Sn2SiGe3Se12 (P1) by PBEsol+D3(BJ) (remark: doubtful: it includes the strain energy of another functional's geometry) -> SnGe2Se6–SnSi2Se6 mixing energy (C2/c endmembers as reference) -0.585 meV/atom